Computed values

non-polar orthorhombic (Pbcn) HfO2 with Sn on 25% of the cation sites, stress-free, one quasi-random Hf24Sn8O64 cell by GGA-PBEsol (remark: not checked against measurements) → shortest pseudocubic lattice parameter 4.883 Å, pseudocubic lattice parameter bpc, with apc ≤ bpc ≤ cpc 5.203 Å, max(apc, bpc, cpc) 5.715 Å
monoclinic (P21/c) HfO2 where Nb occupies 3.12% of the cation sites and N occupies 1.56% of the anion sites, stress-free, one quasi-random Hf31NbO63N cell by LDA (remark: not checked against measurements) → shortest pseudocubic lattice parameter 5.047 Å, pseudocubic lattice parameter bpc, with apc ≤ bpc ≤ cpc 5.135 Å, max(apc, bpc, cpc) 5.220 Å
antipolar orthorhombic (Pbca) HfO2 with Se on 6.25% of the anion sites, stress-free, Hf32O60Se4 cell by LDA (remark: not checked against measurements) → shortest pseudocubic lattice parameter 5.024 Å, pseudocubic lattice parameter bpc, with apc ≤ bpc ≤ cpc 5.068 Å, max(apc, bpc, cpc) 5.271 Å
centrosymmetric orthorhombic (Pbcn) HfO2 with Sr dopants on 3.12% of the metal sites and dopant-compensating vacancies on 1.56% of the O sites, clamped to the polar phase's (001) plane at -1% biaxial strain, in its own lowest orientation, one quasi-random Hf31SrO63 cell by r²SCAN (remark: not checked against measurements) → shortest pseudocubic lattice parameter 4.985 Å, pseudocubic lattice parameter bpc, with apc ≤ bpc ≤ cpc 5.207 Å, max(apc, bpc, cpc) 5.685 Å
monoclinic ZrO2, space group P21/c, with In on 12.5% and Ta on 12.5% of cation sites, stress-free, one quasi-random Zr24In4Ta4O64 cell by GGA-PBEsol (remark: not checked against measurements) → shortest pseudocubic lattice parameter 5.115 Å, pseudocubic lattice parameter bpc, with apc ≤ bpc ≤ cpc 5.198 Å, max(apc, bpc, cpc) 5.289 Å
HfO2, orthorhombic, space group Pbcn (No. 60), clamped to the polar phase's (011) plane at +1% biaxial strain, in its own lowest orientation by r²SCAN+rVV10 (remark: not checked against measurements) → shortest pseudocubic lattice parameter 4.862 Å, pseudocubic lattice parameter bpc, with apc ≤ bpc ≤ cpc 5.283 Å, max(apc, bpc, cpc) 5.561 Å
t-phase (P42/nmc) HfO2 with an uncompensated O-vacancy concentration of 1.56% of O sites, clamped to the polar phase's (001) plane at -2% biaxial strain, in its own lowest orientation, Hf32O63 cell by r²SCAN+rVV10 (remark: not checked against measurements) → shortest pseudocubic lattice parameter 4.916 Å, pseudocubic lattice parameter bpc, with apc ≤ bpc ≤ cpc 5.125 Å, max(apc, bpc, cpc) 5.191 Å
m-phase ZrO2 (P21/c) with a tellurium content of 12.5% of all cations, stress-free, one quasi-random Zr28Te4O64 cell by HSE (remark: not checked against measurements) → shortest pseudocubic lattice parameter 5.188 Å, pseudocubic lattice parameter bpc, with apc ≤ bpc ≤ cpc 5.206 Å, max(apc, bpc, cpc) 5.381 Å
t-ZrO2:Sr (P42/nmc) with 3.12% Sr on the cation sublattice and 1.56% charge-compensating V_O on the O sublattice, clamped to the polar phase's (111) plane at 0% biaxial strain, in its own lowest orientation, one quasi-random Zr31SrO63 cell by r²SCAN (remark: not checked against measurements) → shortest pseudocubic lattice parameter 5.114 Å, pseudocubic lattice parameter bpc, with apc ≤ bpc ≤ cpc 5.118 Å, max(apc, bpc, cpc) 5.231 Å
t-HfO2:Yb (P42/nmc) with 6.25% Yb on the cation sublattice and 1.56% charge-compensating V_O on the O sublattice, stress-free, one quasi-random Hf30Yb2O63 cell by r²SCAN+rVV10 (remark: not checked against measurements) → shortest pseudocubic lattice parameter 5.061 Å, pseudocubic lattice parameter bpc, with apc ≤ bpc ≤ cpc 5.066 Å, max(apc, bpc, cpc) 5.150 Å
P21/c monoclinic phase of ZrO2 with La dopants at 6.25% of cation sites and charge-neutralizing O vacancies at 1.56% of sites, clamped to the polar phase's (111) plane at +2% biaxial strain, in its own lowest orientation, one quasi-random Zr30La2O63 cell by r²SCAN+rVV10 (remark: not checked against measurements) → shortest pseudocubic lattice parameter 5.015 Å, pseudocubic lattice parameter bpc, with apc ≤ bpc ≤ cpc 5.169 Å, max(apc, bpc, cpc) 5.362 Å
antipolar orthorhombic (Pbca) ZrO2 with Si on 6.25% of the cation sites, clamped to the polar phase's (111) plane at +1% biaxial strain, in its own lowest orientation, one quasi-random Zr30Si2O64 cell by LDA (remark: not checked against measurements) → shortest pseudocubic lattice parameter 5.013 Å, pseudocubic lattice parameter bpc, with apc ≤ bpc ≤ cpc 5.039 Å, max(apc, bpc, cpc) 5.201 Å
antipolar orthorhombic (Pbca) ZrO2 doped with 6.25 cat.% Y, charge-compensated by oxygen vacancies on 1.56% of the O sites, clamped to the polar phase's (001) plane at -1% biaxial strain, in its own lowest orientation, one quasi-random Zr30Y2O63 cell by LDA (remark: not checked against measurements) → shortest pseudocubic lattice parameter 4.981 Å, pseudocubic lattice parameter bpc, with apc ≤ bpc ≤ cpc 5.086 Å, max(apc, bpc, cpc) 5.168 Å
t-ZrO2:Ca (P42/nmc) with 3.12% Ca on the cation sublattice and 1.56% charge-compensating V_O on the O sublattice, clamped to the polar phase's (001) plane at -1% biaxial strain, in its own lowest orientation, one quasi-random Zr31CaO63 cell by r²SCAN (remark: not checked against measurements) → shortest pseudocubic lattice parameter 5.025 Å, pseudocubic lattice parameter bpc, with apc ≤ bpc ≤ cpc 5.120 Å, max(apc, bpc, cpc) 5.235 Å
monoclinic ZrO2, space group P21/c, with La on 6.25% and Nb on 6.25% of cation sites, clamped to the polar phase's (001) plane at -2% biaxial strain, in its own lowest orientation, one quasi-random Zr28La2Nb2O64 cell by r²SCAN (remark: not checked against measurements) → shortest pseudocubic lattice parameter 5.006 Å, pseudocubic lattice parameter bpc, with apc ≤ bpc ≤ cpc 5.206 Å, max(apc, bpc, cpc) 5.467 Å
tetragonal (P42/nmc) Hf0.5Zr0.5O2 with La on 3.12% of the cation sites, Y on 3.12% of the cation sites and compensating vacancies on 1.56% of the O sites, stress-free, one quasi-random Hf15Zr15LaYO63 cell by r²SCAN (remark: not checked against measurements; the tetragonal cell is distorted, and is tetragonal only on average) → shortest pseudocubic lattice parameter 5.109 Å, pseudocubic lattice parameter bpc, with apc ≤ bpc ≤ cpc 5.117 Å, max(apc, bpc, cpc) 5.231 Å
Ce:HfO2 in the non-polar Pbcn phase, 6.25% Ce on cation sites, clamped to the polar phase's (001) plane at +2% biaxial strain, in its own lowest orientation, one quasi-random Hf30Ce2O64 cell by r²SCAN (remark: not checked against measurements) → shortest pseudocubic lattice parameter 5.159 Å, pseudocubic lattice parameter bpc, with apc ≤ bpc ≤ cpc 5.374 Å, max(apc, bpc, cpc) 5.551 Å
monoclinic (P21/c) Hf0.5Zr0.5O2 with Ti on 12.5% of the cation sites, stress-free, one quasi-random Hf14Zr14Ti4O64 cell by LDA (remark: not checked against measurements) → shortest pseudocubic lattice parameter 5.025 Å, pseudocubic lattice parameter bpc, with apc ≤ bpc ≤ cpc 5.126 Å, max(apc, bpc, cpc) 5.198 Å
tetragonal P42/nmc phase of HfO2 in which aluminum replaces 6.25% of the cations, filling consecutive cation planes normal to the polar phase's b axis one at a time, and 1.56% of the oxygen atoms are removed for charge balance, stress-free, Hf30Al2O63 cell by HSE (remark: not checked against measurements; the tetragonal cell is distorted, and is tetragonal only on average) → shortest pseudocubic lattice parameter 5.049 Å, pseudocubic lattice parameter bpc, with apc ≤ bpc ≤ cpc 5.070 Å, max(apc, bpc, cpc) 5.177 Å
polar orthorhombic (Pca21) ZrO2 with Ce on 6.25% of the cation sites, clamped to the polar phase's (111) plane at -2% biaxial strain, in its own lowest orientation, one quasi-random Zr30Ce2O64 cell by GGA-PBEsol (remark: not checked against measurements) → shortest pseudocubic lattice parameter 5.053 Å, pseudocubic lattice parameter bpc, with apc ≤ bpc ≤ cpc 5.070 Å, max(apc, bpc, cpc) 5.223 Å
Ce:HfO2 in the antipolar Pbca phase, 25 cation% Ce, stress-free, one quasi-random Hf24Ce8O64 cell by r²SCAN → shortest pseudocubic lattice parameter 5.137 Å, pseudocubic lattice parameter bpc, with apc ≤ bpc ≤ cpc 5.172 Å, max(apc, bpc, cpc) 5.308 Å
P21/c monoclinic phase of Hf0.5Zr0.5O2 with Al dopants at 6.25% of cation sites and charge-neutralizing O vacancies at 1.56% of sites, clamped to the polar phase's (001) plane at +2% biaxial strain, in its own lowest orientation, one quasi-random Hf15Zr15Al2O63 cell by GGA-PBEsol (remark: not checked against measurements) → shortest pseudocubic lattice parameter 5.115 Å, pseudocubic lattice parameter bpc, with apc ≤ bpc ≤ cpc 5.117 Å, max(apc, bpc, cpc) 5.335 Å
tetragonal (P42/nmc) Hf0.5Zr0.5O2 with Ga on 6.25% of the cation sites and compensating vacancies on 1.56% of the O sites, clamped to the polar phase's (111) plane at +2% biaxial strain, in its own lowest orientation, one quasi-random Hf15Zr15Ga2O63 cell by LDA (remark: not checked against measurements; the tetragonal cell is distorted, and is tetragonal only on average) → shortest pseudocubic lattice parameter 5.036 Å, pseudocubic lattice parameter bpc, with apc ≤ bpc ≤ cpc 5.038 Å, max(apc, bpc, cpc) 5.164 Å
non-polar orthorhombic (Pbcn) HfO2 with Ba on 3.12% of the cation sites and compensating vacancies on 1.56% of the O sites, clamped to the polar phase's (001) plane at 0% biaxial strain, in its own lowest orientation, one quasi-random Hf31BaO63 cell by GGA-PBEsol (remark: not checked against measurements) → shortest pseudocubic lattice parameter 5.020 Å, pseudocubic lattice parameter bpc, with apc ≤ bpc ≤ cpc 5.249 Å, max(apc, bpc, cpc) 5.614 Å